Simulation summary

* amorphous SiO2 surface carrying 4.1 × 10¹⁴ OH/cm², loss peak (mostly the O-H stretch of hydrogen-bonded OH bonded to Si; the lower in wavenumber of 2 such) in the infrared difference spectrum (after less before, reacting groups only, field normal to the surface, 20 cm-1 line width) of the step O-H* + O-Hf(C5H5)(NMe2)2* → (O)2Hf(C5H5)(NMe2)* + HNMe2 (earlier: HfCp(NMe2)3 binds at O-H and loses NMe2 as HNMe2), 1.5 nm² cell: r²SCAN+rVV10 (remark: not checked against measurements; one small patch, and a learned potential made the glass; the product may have lower forms) IR band strength lost per cell, taken as that of one line with the same peak amplitude 400 km/mol
* otherwise H-covered 4H-SiC(000-1) with bilayer steps, reaction C3H8(g) → CH(CH3)2* + H* (dissociative adsorption; CH(CH3)2 goes to the Si atom and H to the C atom) at an atom of a step's edge and the lower terrace's nearest (bare Si and bare C), 2.62 nm² cell: rev-vdW-DF2//r²SCAN+rVV10 (remark: not checked against measurements) precursor-state adsorption energy before reaction (negative = bound) -0.33 eV, reaction energy with the separated reactants as the zero of energy, to the product -2.54 eV
* low-density a-InGaZnO4 model with ρ = 5.53 g·cm⁻³, Zn atom (bonded to 4 O; 3.89 Å from the defect) at an O vacancy (charge 0; the missing O was bonded to 2 In and 1 Ga; nearest metals In at 1.9 Å, In at 2.0 Å, Ga at 2.9 Å, Zn at 3.9 Å and Zn at 4.0 Å): HSE06 on r²SCAN geometries (remark: such values missed their lab check; a learned potential made the glass) ⁶⁷Zn NQCC (C_Q) -7.4 MHz
* gas-phase reaction [TaH5]2 → 2 TaH5: a collision-limit estimate on ωB97M(2)//PBE0-D3(BJ) (remark: not checked against measurements) log10 of an upper bound on the high-pressure rate constant in s⁻¹ at 200 °C -16.5, log10 of an upper bound on the high-pressure rate constant in s⁻¹ at 300 °C -10.4, log10 of an upper bound on the high-pressure rate constant in s⁻¹ at 400 °C -6.1